Computed values

At the HSE06 level, Ga vacancy near the interface of coherently strained Al0.5Ga0.5N on GaN(0001) (6.0 Å into Al0.5Ga0.5N from interface 2, N-face GaN (000-1) / Al0.5Ga0.5N, 4-fold N coordination) (remark: one site in one model; the defect moves or rebonds away from this site; this method missed its lab check; includes rebonding) shows a ΔQ = (Σ m_i ΔR_i²)^½ between charge states +3 and 0 of 11.3 amu^½ Å.

At the PBEsol on HSE06 geometries level, an oxygen divacancy (V(O)–V(O)) in hexagonal La2O3 (charge -2, spin 1, on the O site with 6 La at a mean 2.73 Å and the O site with 4 La at a mean 2.39 Å, about Cs symmetry, nucleus: La with 6 O at 2.34 to 2.73 Å, 6.73 Å from the atom with the most spin, mean of 2 alike) shows a spin-up minus spin-down electron count in the atom's Voronoi cell of 0.004 electrons.

At the RPBE on rescaled rev-vdW-DF2 geometries level, the B_Co defect 2.1 Å beneath the Al/Co-terminated (110) surface of CoAl (optimized geometry has B off its nominal site) (remark: the same calculation in rev-vdW-DF2 missed its lab check on pure metals; reference state: run without spin, though it may be magnetic) shows a seg. energy (ref. like site at depth 4.1 Å, negative favors this site) of -1.09 eV.

According to r²SCAN, an H atom (neighbours Ga at 1.62 Å (which has 3 O), In at 2.29 Å (5 O); nearest O at 2.75 and 2.79 Å) at an O vacancy holding two H (charge +2; as one H on metal and a hydroxyl; the missing O was bonded to 2 In and 1 Ga; nearest metals Ga at 1.8 Å, In at 2.3 Å, In at 2.4 Å, Ga at 3.2 Å and In at 3.4 Å) in a-InGaZnO4 at a low density of 5.24 g/cm³ (remark: such values missed their lab check, which had only other elements; a learned potential made the glass) has a C_Q (e²qQ/h) of ²H of 0.065 MHz and an electric field gradient asymmetry parameter of 0.07.

At the scalar-relativistic ωB97M-V level, the isolated neutral Li–Cu diatomic system (most stable electronic state found, E = 0 for the dissociated atoms) (remark: not checked against measurements) shows a pair interaction energy at an interatomic distance of 0.3 Å of 728.6 eV, a pair interaction energy at an interatomic distance of 0.35 Å of 493.5 eV, a pair interaction energy at an interatomic distance of 0.4 Å of 348.6 eV, a pair interaction energy at an interatomic distance of 0.45 Å of 254.7 eV, a pair interaction energy at an interatomic distance of 0.5 Å of 190.6 eV and a pair interaction energy at an interatomic distance of 0.6 Å of 110.0 eV.

According to rev-vdW-DF2, the AlCl(a) → Al(a) + Cl(a) dissociation step on the Cu(111) facet (remark: this method puts whole depositions too far uphill) has a reaction energy for separately adsorbed reactants and products of 0.86 eV.

According to r²SCAN, As-core 30° Shockley partial with As on the Ga site, in GaAs (F-43m) (Burgers vector 1/6⟨112⟩, line along ⟨110⟩, glide plane (111), core structure: glide set, with its core atoms paired along the line, one defect per 16.0 Å of line) (remark: this method missed its lab check in Si) has an E_b to the dislocation (E_b > 0 attractive), E_F − E_VBM = 0.1 eV of 0.35 eV and an E_b to the dislocation (E_b > 0 attractive), E_F − E_VBM = 0.65 eV of 1.12 eV.

At the ωB97X-D3(BJ) level, gaseous ReS3 (name: rhenium trisulfide) shows a q_Hirshfeld(Re) of 0.35 e, a Hirshfeld charge q(S) per atom of -0.12 e, a Re Hirshfeld spin population of 1.01 and an integrated spin density on each S atom (Hirshfeld partitioning) of 0.00.

At the r2SCAN ΔSCF level, an In atom (with a share of the trapped electrons; neighbours O at 2.20, 2.20, 2.25 and 2.31 Å; nearest metal In at 2.99 Å; 1.68 Å from the defect) at an O vacancy (charge 0; the missing O was bonded to 3 In; nearest metals In at 1.7 Å, In at 2.1 Å, In at 2.1 Å, In at 3.1 Å and In at 3.6 Å) in amorphous phase of In-Ga-Zn-O with 10:1:1 cation stoichiometry (remark: not checked against measurements; a learned potential made the glass) shows a ΔBE(In 3d) relative to the In mean in the defect-free film of -0.10 eV.

At the r²SCAN level, a Ga atom (neighbours O at 1.82, 1.84, 1.86 and 1.89 Å; nearest metal Ga at 2.94 Å) in amorphous phase of In-Ga-Zn-O with 4:2:3 cation stoichiometry (defect-free quenched configuration #6) (remark: not checked against measurements; a learned potential made the glass) shows a Ga 1s BE shift (initial state only) vs. mean Ga BE of the defect-free film of 0.10 eV.

According to PBEsol, ZrO2, polar orthorhombic phase (Pca21) ((101) thin film under -1% epitaxial strain, equal biaxial, single-domain, Cartesian 1 along the longest lattice vector, 3 along +P with fluorite as the zero of polarization) (remark: not checked against measurements) has an e33 of -1.71 C m⁻², an e31 of -1.45 C m⁻², an e32 of -1.97 C m⁻², an e15 of -0.25 C m⁻² and an e24 of 0.76 C m⁻².

At the PBEsol level, Be on Ge's site in zinc-blende GeSi (F-43m) (ordered model, charge -2) (remark: from a small supercell, whose images affect the defect strongly) shows a Be-Si bond length (4 nearest Si atoms) of 2.20 Å and a force constant k of the Be–Si stretch (4 nearest Si atoms) of 5.9 eV/Å².

At the r²SCAN level, defect complex of an oxygen vacancy and an added nitrogen atom near the a-Al2O3/a-InGaZnO4 heterointerface (depth in a-Al2O3 = 0.6 Å, relative to interface 1) (remark: one site in one model; the glass itself may hold the carrier; includes a wider rearrangement of the stack; the same calculation in HSE06 missed its lab check) shows a +2/0 CTL referenced to the VBM of amorphous InGaZnO4 of 0.84 eV and a +2/-1 CTL referenced to the VBM of amorphous InGaZnO4 of 0.86 eV.

According to CCSD(T)//ωB97X-D3(BJ), the electron-induced dipolar dissociation of gaseous NbF3 into F⁻ and NbF2⁺ (remark: not checked against measurements; a ground state's spin is unsure) has a 0 K thermochemical threshold energy of 10.48 eV.

According to r2SCAN ΔSCF on r2SCAN+rVV10 geometries, a C atom (in C12H13Ru; bonded to 2 C and Ru, and to Ru of the surface) of reacted (benzene)(1,3-cyclohexadiene)ruthenium (split into C12H13Ru (on Al and Ru) and H (on Ru)) on bare RuAl (110) substrate (coverage 1.00 × 10¹⁴ cm⁻²) (remark: its lab check passed, but had no case like this; other products may be lower) has an E_B(C 1s) (E_F = 0, calibrated to one experimental line) of 284.16 eV.

According to r2SCAN + T-matrix and Boltzmann transport, a vacancy on Ga's site in β-Ga2O3 (C2/m) (tetrahedral Ga site, charge -3, no free-carrier scattering, 1e20 defects/cm³) (remark: this method missed its lab check on dopants that give free carriers; the defect's scattering is probably a little low; the change in the bonds probably reaches beyond the atoms calculated; a lower structure may have been missed; this charge state may not be the stable one) has a mean phonon relaxation rate due to defect scattering at 1.5 THz of 6.8 ns⁻¹, a mean phonon relaxation rate due to defect scattering at 2 THz of 23 ns⁻¹, a mean phonon relaxation rate due to defect scattering at 3 THz of 110 ns⁻¹, a mean phonon relaxation rate due to defect scattering at 4 THz of 150 ns⁻¹ and a mean phonon relaxation rate due to defect scattering at 6 THz of 130 ns⁻¹.